First-principles data

When Sc2ZrMoO8 (Cmmm) is calculated with r²SCAN, the electron effective mass m_n* (density of states) is 3.0 m_e, the effective conduction band density of states (300 K) is 1.3e+20 per cm³, the energy separation between the two lowest conduction bands is 0.34 eV, the hole mass is 2.1 m_e, the hole DOS mass m_dh is 2.1 m_e and the valence band effective density of states N_v at 300 K is 7.9e+19 per cm³. When Tl2HgSiF6 (C2/m) is calculated with r²SCAN, the electron effective mass m_n* (density of states) is 1.5 m_e, the effective conduction band density of states (300 K) is 4.8e+19 per cm³, the energy separation between the two lowest conduction bands is 0.62 eV, the hole mass is 0.97 m_e, the hole DOS mass m_dh is 2.1 m_e and the valence band effective density of states N_v at 300 K is 7.6e+19 per cm³. We ran r2SCAN+U on sarcopside-type cobalt(II) phosphate (P2_1/c) and found that its electron effective mass m_n* (density of states) is 8.5 m_e, its effective conduction band density of states (300 K) is 6.3e+20 per cm³, its energy separation to the next conduction band of the same spin is 0.00 eV, its separation between E_c↑ and E_c↓ is 0.18 eV, its hole mass is 7.8 m_e and its hole DOS mass m_dh is 6.4 m_e. When C12H17PS3 (P2_1) is calculated with r2SCAN+rVV10, the electron effective mass m_n* (density of states) is 3.7 m_e, the effective conduction band density of states (300 K) is 1.8e+20 per cm³, the energy separation between the two lowest conduction bands is 0.29 eV, the hole mass is 19 m_e, the hole DOS mass m_dh is 16 m_e and the valence band effective density of states N_v at 300 K is 1.6e+21 per cm³. We ran r2SCAN+U+rVV10 on RbNaFeCl4 (P21) and found that its electron effective mass m_n* (density of states) is 14 m_e, its effective conduction band density of states (300 K) is 1.3e+21 per cm³, its energy separation to the next conduction band of the same spin is 0.19 eV, its hole DOS mass m_dh is 25 m_e, its valence band effective density of states N_v at 300 K is 3.2e+21 per cm³ and its splitting between the top valence band and the next same-spin band is 0.82 eV. We ran r²SCAN on Dy3ReO7 (C222_1) and found that its electron effective mass m_n* (density of states) is 5.4 m_e, its effective conduction band density of states (300 K) is 3.1e+20 per cm³, its energy separation to the next conduction band of the same spin is 0.63 eV, its hole mass is 3.1 m_e, its hole DOS mass m_dh is 3.4 m_e and its valence band effective density of states N_v at 300 K is 1.6e+20 per cm³. When Bi6GeTe10 (R-3m) is calculated with r2SCAN+rVV10, the electron effective mass m_n* (density of states) is 0.41 m_e, the effective conduction band density of states (300 K) is 6.6e+18 per cm³, the energy separation between the two lowest conduction bands is 0.01 eV, the hole mass is 0.29 m_e, the hole DOS mass m_dh is 0.30 m_e and the valence band effective density of states N_v at 300 K is 4.2e+18 per cm³. We ran r2SCAN+rVV10 on RbBiAuCl6 (C2) and found that its electron effective mass m_n* (density of states) is 7.8 m_e, its effective conduction band density of states (300 K) is 5.5e+20 per cm³, its energy separation to the next conduction band of the same spin is 2.47 eV, its hole mass is 20 m_e, its hole DOS mass m_dh is 13 m_e and its valence band effective density of states N_v at 300 K is 1.1e+21 per cm³. We ran r²SCAN on MgP2 (Pna2_1) and found that its electron effective mass m_n* (density of states) is 1.5 m_e, its effective conduction band density of states (300 K) is 4.5e+19 per cm³, its energy separation between the two lowest conduction bands is 0.00 eV, its hole mass is 1.1 m_e, its hole DOS mass m_dh is 1.6 m_e and its valence band effective density of states N_v at 300 K is 4.9e+19 per cm³. We ran r2SCAN+U+rVV10 on NiIBr (P6_3mc) and found that its electron effective mass m_n* (density of states) is 14 m_e, its effective conduction band density of states (300 K) is 1.3e+21 per cm³, its energy separation to the next conduction band of the same spin is 0.19 eV, its hole mass is 1.3 m_e, its hole DOS mass m_dh is 3.2 m_e and its valence band effective density of states N_v at 300 K is 1.4e+20 per cm³. When CaVAsO6 (P-31c) is calculated with r²SCAN, the electron effective mass m_n* (density of states) is 3.1 m_e, the effective conduction band density of states (300 K) is 1.4e+20 per cm³, the energy separation between the two lowest conduction bands is 0.00 eV, the hole mass is 4.3 m_e, the hole DOS mass m_dh is 11 m_e and the valence band effective density of states N_v at 300 K is 9.6e+20 per cm³. We ran r2SCAN+rVV10 on NaGaSn2Br6 (R3) and found that its electron effective mass m_n* (density of states) is 4.2 m_e, its effective conduction band density of states (300 K) is 2.2e+20 per cm³, its energy separation between the two lowest conduction bands is 0.00 eV, its hole mass is 0.75 m_e, its hole DOS mass m_dh is 0.76 m_e and its valence band effective density of states N_v at 300 K is 1.6e+19 per cm³.